First-principles data

bromellite (BeO), B incorporated on the Be sublattice, net spin 1 μB at charge -2 and 0 μB at charge -3, in a metastable form at charge -2
functional: DD-r²SCAN
remark: one charge is never the lowest (negative U)
mass-weighted displacement ΔQ between charge states -2 and -3: 4.30 amu^½ Å
ΔR$_{max}$ between charge states -2 and -3: 0.75 Å

a-InGaZnO (In:Ga:Zn = 1:3:6), O atom (bonded to 1 In, 1 Ga and 1 Zn at 1.85 to 2.13 Å), defect-free, quenched sample 7
functional: r²SCAN with semicore states
remark: such values missed their lab check; a learned potential made the glass
electric quadrupole coupling constant C_Q of the O-17 nucleus: 3.37 MHz

zinc-blende BP in F$\bar{4}$3m, No. 216, Sc incorporated on the B sublattice
functional: HSE
minimum Sc–P interatomic distance in charge state +2: 2.32 Å
off-centre displacement of the Sc atom at charge +2: 0.81 Å
minimum Sc–P interatomic distance in charge state 0: 2.28 Å
off-centre displacement of the Sc atom at charge 0: 0.93 Å

germanium dangling bond with two Si back-bonds and one Ge back-bond near the SiO$_{2}$/Si$_{0.5}$Ge$_{0.5}$(001) interface, Si$_{0.5}$Ge$_{0.5}$ relaxed, 0.5 Å into the Si0.5Ge0.5 from interface 2, total charge 0, reaction: Ge-H + HCl → Ge-Cl + H2
functional: r²SCAN+rVV10 + transition-state theory with a kT/h prefactor
remark: one path at one site in one model; not checked against measurements
common logarithm of the zero-point-corrected back-reaction rate in s⁻¹ at 125 °C: -0.5
common logarithm of the zero-point-corrected back-reaction rate in s⁻¹ at 400 °C: 5.2

galena (PbS) in Fm$\bar{3}$m, No. 225, H interstitial
functional: HSE
minimum H–S interatomic distance in charge state +1: 1.36 Å
minimum H–Pb interatomic distance in charge state -1: 2.25 Å

ZrO$_{2}$:Sr (6.25 cat%) in the monoclinic P21/c phase with compensating V_O on 3.12% of sites, clamped to the polar phase's (001) plane at +2% biaxial strain, in its own lowest orientation, one quasi-random Zr30Sr2O62 cell
functional: LDA
remark: not checked against measurements; the monoclinic phase is strongly distorted
film energy relative to the polar orthorhombic phase (Pca2_1) film: -33.8 meV per formula unit

o-HfO$_{2}$ in Pca2$_{1}$, No. 29, H interstitial paired with Sr incorporated on the Hf sublattice, charge -3, C1 symmetry
functional: RPBE at r²SCAN's lattice
⟨d(H–Hf)⟩ over 2 Hf neighbors of the defect H: 2.021 Å

polar Pca2₁ HfO$_{2}$ with cation-site fractions of 3.12% Sr and 3.12% Mo, stress-free, one quasi-random Hf30SrMoO64 cell, single domain, axis 1 the long one and 3 along the polarization as counted from fluorite
functional: LDA
remark: not checked against measurements
piezoelectric stress coefficient e$_{33}$: -1.54 C m⁻²
piezoelectric stress coefficient e$_{31}$: -1.63 C m⁻²
piezoelectric stress coefficient e$_{32}$: -1.42 C m⁻²
piezoelectric stress coefficient e$_{15}$: -0.17 C m⁻²
piezoelectric stress coefficient e$_{24}$: 0.76 C m⁻²

interstitial O in loosely packed, low-density amorphous InGaZnO$_{4}$ (5.24 g/cm³), at a site where it rests at charge 0 as a peroxide ion, with O bonded to Ga at 1.91 Å, Ga at 1.95 Å, and O bonded to In at 2.17 Å
functional: r²SCAN
remark: a learned potential made the glass; not checked against measurements, and a related check on crystals missed; one site in one model
(0/2−) CTL above the VBM: 0.56 eV

polar tetragonal (P4mm) PbTiO$_{3}$(001) slab between the (001) faces of two short-circuited platinum electrodes, 17 cation planes thick, ending in PbO, fcc Pt strained to fit the film, abrupt single-domain model, with Ba in place of all the outermost cations at its top interface, at the top electrode
functional: PBEsol on r²SCAN+rVV10 geometries
remark: the same calculation in r2SCAN+rVV10 missed its lab check; carriers spilled into the film in r2SCAN+rVV10, so barriers and fields reflect a pinned band edge, not the interface; includes any change in the interface's bonding
electron barrier with polarization pointing away from the electrode minus that with it pointing toward the electrode: 1.41 eV

Al(CH$_{3}$O)$_{2}$(CH$_{3}$)···CH$_{3}$OH precursor complex on the gas-phase protolysis pathway to Al(CH$_{3}$O)$_{3}$ + CH$_{4}$, singlet
functional: ωB97X-D3(BJ)
entropy relative to the separated reactants at 298 K and 1 bar: -158.5 J/(mol K)
net Hirshfeld charge on the first reactant moiety: -0.27 e

perovskite-type BaTiO$_{3}$ in which lanthanum replaces 1 of the barium atoms and scandium replaces 1 of the titanium atoms in 8 formula units, one quasi-random cell, stress-free, space group R3m, pseudocubic axes a ≤ b ≤ c
functional: GGA-PBEsol
remark: the same calculation in PBEsol on the r2SCAN+rVV10 structure missed its lab check
high-frequency dielectric constant along a: 5.86
high-frequency dielectric constant along b: 5.86
clamped-ion dielectric constant in the c direction: 5.86

Mo2C in Pbcn, Li migration by the vacancy mechanism, on Mo's site, paired with a vacancy of Mo, axes a < c < b
functional: PBEsol on r²SCAN geometries
remark: not checked against measurements
impurity–vacancy binding energy (positive if attractive): 0.34 eV

a-InGaO (In:Ga = 1:2), Ga atom (bonded to 4 O; 2.70 Å from the defect) at interstitial H (charge +1; as a hydroxyl; nearest metals Ga at 2.5 Å, In at 2.6 Å, Ga at 2.7 Å, Ga at 2.8 Å and In at 3.2 Å)
functional: r²SCAN
remark: not checked against measurements; a learned potential made the glass; without the cell's charged background, about 0.2 eV higher per unit of positive charge; with the core hole its sign may differ
initial-state Ga 1s core-level binding energy shift relative to the Ga average in the defect-free film: 0.01 eV
initial-state Ga 1s core-level binding energy shift relative to the same atom in the defect-free structure: 0.09 eV

Si(OEt)4 adsorbed on bare TiN(111), ending in Ti, coverage 0.68 per nm², reacted: split into SiC6H15O3 (on Ti) and C2H5O (on Ti), 1 Si-O bond opened
functional: rev-vdW-DF2
remark: the same calculation in r2SCAN+rVV10 missed its lab check; other products may be lower
ΔE$_{ads}$, reactive, from the gas phase (exothermic < 0): -4.42 eV

a-InGaZnO (In:Ga:Zn = 4:1:1), In atom (bonded to 5 O; to 6 O without the defect; 2.29 Å from the defect) at an O vacancy (charge +2; the missing O was bonded to 3 In and 2 Zn; nearest metals In at 2.3 Å, Zn at 2.5 Å, In at 2.5 Å, Zn at 2.5 Å and In at 2.6 Å)
functional: LAK on r²SCAN geometries
remark: such values missed their lab check, which had only other elements; a learned potential made the glass; includes a lasting rearrangement of the glass
quadrupole coupling constant C_Q of ¹¹⁵In: 185 MHz

a-InGaZnO (In:Ga:Zn = 2:1:3), O atom (bonded to 2 Ga and 2 Zn; to 1 In, 1 Ga and 1 Zn without the defect; 2.92 Å from the defect) at an O vacancy (charge +2; the missing O was bonded to 1 Ga and 2 Zn; nearest metals Zn at 2.0 Å, Ga at 2.4 Å, Zn at 2.7 Å, Zn at 2.8 Å and Ga at 3.3 Å)
functional: HSE06 on r²SCAN geometries
remark: such values missed their lab check; a learned potential made the glass; includes a lasting rearrangement of the glass; the sign means little, as η is near 1
electric quadrupole coupling constant C_Q of the O-17 nucleus: 2.59 MHz

bare InP(110) following iodine adsorption, 1.4 × 10¹⁴ cm⁻² I added, 1.47 nm² cell
functional: HSE06//r²SCAN+rVV10
remark: r2SCAN+rVV10 missed its lab check on level shifts
E$_{vac}$(modified) − E$_{vac}$(unmodified), each relative to the potential deep in the slab: 0.35 eV

single O adatom on the Au(100) surface
functional: GGA-PBEsol
remark: not checked against measurements
adatom binding energy relative to the free atom (negative = bound): -3.424 eV

reaction AlI3* → AlI2* + I* on Al-terminated γ-TiAl(110) precovered with 4.4 N(CH3)2 per nm², 1.37 nm² cell
functional: RPBE//rev-vdW-DF2
remark: the saddle has no imaginary mode on a rigid slab; the layer rearranges into a higher form than its reference, and a lower one may exist; the clean surface's value is doubtful; it binds differently on the clean surface
ΔE$_{a}$,app (covered − clean), with gas-phase reference states: 3.74 eV

bare Ti(0001), ordered monolayer of the phosphonic acid C4H11O3P (R-PO(OH)2 → RPO3H* + ½ H2, R = butyl), 3.85 molecules per nm², 2 per cell
functional: r²SCAN+rVV10 on rev-vdW-DF2 geometries
remark: not checked against measurements; r2SCAN+rVV10's magnetism here may be an artefact; without spin, though the layer may be magnetic
reaction energy per molecule relative to the uncoated surface and gas-phase molecules (negative = favorable): -4.41 eV

hexagonal La$_{2}$O$_{3}$ in P$\bar{3}$m1, No. 164, interstitial O, net spin 1 μB at charge +1 and 0 μB at charge 0
functional: HSE06 + one-dimensional multiphonon theory
remark: one charge is never the lowest (negative U); the host also self-traps holes; from an extrapolated curve; other routes probably dominate; such values missed their lab check badly, and real capture can be far faster
hole trapping cross-section at room temperature, direct multiphonon mechanism, trap charge 0 before capture: 3.4e-19 cm²
hole trapping cross-section at 150 K, direct multiphonon mechanism, trap charge 0 before capture: 1.1e-19 cm²
hole trapping cross-section at 450 K, direct multiphonon mechanism, trap charge 0 before capture: 5.4e-19 cm²
nonradiative hole capture coefficient at room temperature, direct multiphonon emission, for a centre initially in charge state 0: 2.6e-12 cm³/s
E$_{a}$ of the hole-capture cross-section σ$_{p}$(T) around 300 K (initial charge state q = 0): 0.04 eV

oxygen vacancy near the HfO$_{2}$/GaN(0001) interface, 1.5 Å into the amorphous HfO2 from interface 2, the N face, (000-1), of GaN against HfO2, total charge +1, reaction: H in the O vacancy → the vacancy + H on a nearby anion
functional: HISS
remark: one path at one site in one model; not checked against measurements
E$_{a}$,fwd: 2.17 eV
reverse reaction barrier: 0.61 eV
energy difference between final and initial states, E$_{f}$ − E$_{i}$: 1.56 eV

adsorbate-free Ir (111) facet, C atom (in C4H10AlO; bonded to 3 H and C; one of 2 alike) of the adsorbed product of the step AlMe2(OiPr) → AlMe(OiPr)* + Me*, coverage 0.98 per nm²
functional: r²SCAN on r²SCAN+rVV10 geometries
remark: the product may have lower forms
atoms-in-molecules (AIM) charge on C in the ground state: 0.04 e
Bader atomic charge q(C) in the core-hole final state, hole charge counted: -1.08 e
adsorbate Bader electron gain in the core-hole state (overstates charge transfer): 0.41
highest minus lowest initial-state C 1s core-level shift (CLS) among like atoms: 0.13 eV

a-InGaO (In:Ga = 2:1), O atom (neighbours Ga at 1.94 Å (which has 4 O), In at 2.17 Å (5 O), In at 2.18 Å (6 O), In at 2.24 Å (6 O)), defect-free, quenched sample 5, rearranged to a lower form, 1 eV broadening, energy scale calibrated to ZnO's measured peak
functional: r²SCAN with half a core hole
remark: not checked against measurements; a learned potential made the glass
O K-edge absorption intensity at the top of peak 1 of 3 (as a cross section): 1.58 Mb
maximum cross-section σ$_{max}$ of O K-edge absorption peak 2 of 3: 0.84 Mb
O K-edge XAS peak height (absolute cross section, 3rd of 3 peaks): 0.48 Mb

rutile-structured TiO$_{2}$ with 2 aluminum substituted for titanium and 1 missing oxygen atom per 8 formula units, lowest arrangement found, (110) film clamped to the lattice of SnO2, space group P1, the ideal rutile cell's axes a ≤ b
functional: r²SCAN+rVV10
remark: not checked against measurements; the film keeps a shear from its dopants' order
lattice parameter a: 4.486 Å
lattice parameter b: 4.583 Å
length of lattice vector c: 3.201 Å

reaction SiH3CH3* → CH3* + SiH3* on Si-terminated NiSi2(111) precovered with 5.2 CH3 per nm², 1.15 nm² cell
functional: optB88-vdW//rev-vdW-DF2
remark: the same calculation in rev-vdW-DF2 missed its lab check on clean surfaces' barriers
activation energy from the adsorbed reactant: 1.91 eV
E$_{TS}$ − E(separately adsorbed products): 2.25 eV
E$_{TS}$ − E(gas-phase reactant): 1.53 eV

Co(acac)3 adsorbed on Co/Si-terminated CoSi(100) precovered with 10.2 H per nm², 1.56 nm² cell, acac: acetylacetonate
functional: rev-vdW-DF2
remark: this method missed its lab check on clean surfaces
adsorption energy (negative values indicate binding): -0.70 eV

single Ti atom inserted into an amorphous SiCN:H network with 39 at.% H, charge +1, Fermi level at mid-gap, mean over cells' lowest sites
functional: r²SCAN+rVV10 on r²SCAN geometries
remark: not checked against measurements; the glass is a bond-switching model
incorporation energy with respect to bulk Ti: 0.44 eV
solution energy (atomic Ti reference): -4.44 eV

Al(CH$_{3}$)$_{2}$ adsorbate on the Al termination of Al$_{3}$Ti(110) with an existing CH$_{3}$CH(CH$_{3}$)O adlayer (3.6 CH$_{3}$CH(CH$_{3}$)O nm⁻²), 1.4 nm² cell
functional: RPBE//rev-vdW-DF2
remark: the same calculation in rev-vdW-DF2 missed its lab check on clean surfaces; the layer rearranges into a higher form than its reference, and a lower one may exist; an adsorbed state may be short-lived
formation energy, ΔE$_{form}$, using solid Al, CH$_{4}$ gas and H$_{2}$ gas as references: 1.95 eV
E$_{ads}$ − E$_{ads}$(clean surface), positive if weaker: 0.91 eV

(Zn, Hf)-codoped Al$_{0.67}$Sc$_{0.33}$N in the rocksalt structure (2.08% and 2.08% of cation sites, respectively), stress-free, one quasi-random Al30Sc16HfZnN48 cell
functional: HSE06 on r²SCAN+rVV10 geometries
remark: not checked against measurements
VBO vs. wurtzite phase, anion-site alignment: 0.81 eV
conduction band minimum relative to that of the wurtzite phase, anion-aligned: -1.08 eV

fluorine-doped silicate glass (SiOF) with 7 at% F (Si$_{36}$F$_{8}$O$_{68}$ supercell), one Kr atom, at one cell's bottleneck, in a ring of 10 Si and 10 O atoms, centred 1.65 Å from the nearest atom of the undisturbed glass, closest contact Kr to F 2.71 Å, at the transition state
functional: r²SCAN+rVV10
remark: the glass is a bond-switching model
highest harmonic eigenfrequency of the guest with the glass immobilised: 170 cm⁻¹
ω$_{harm}$ of the guest (2nd highest mode, fixed host): 100 cm⁻¹